DFT results

WS3 in Pmma; DFT-r2SCAN; density: 3.890 g/cm^3; average nearest-neighbor distance: 2.219 Å; lattice parameter a: 9.108 Å; length of lattice vector b: 4.304 Å; c lattice constant: 6.098 Å; average first-shell bond length around the S site: 2.274 Å
Bi4Al3GaO12 in P-1; DFT-HSE06; density: 8.916 g/cm^3; average nearest-neighbor distance: 2.006 Å; lattice parameter a: 5.334 Å; length of lattice vector b: 5.429 Å; c lattice constant: 7.580 Å; average of the 8 shortest interatomic distances from the Bi site: 2.496 Å